Calculated properties

RPBE predicts that MgCo6Si4Ge2 in #156 (remark: doubtful: it includes the strain energy of another functional's geometry) has an energy of mixing from MgCo6Ge6 and MgCo6Si6 in the P6/mmm structure of 1.695 meV/atom. LDA gives MgCo6Si5Ge in #187 (remark: doubtful: it includes the strain energy of another functional's geometry) an energy of mixing from MgCo6Ge6 and MgCo6Si6 in the P6/mmm structure of 12.50 meV/atom.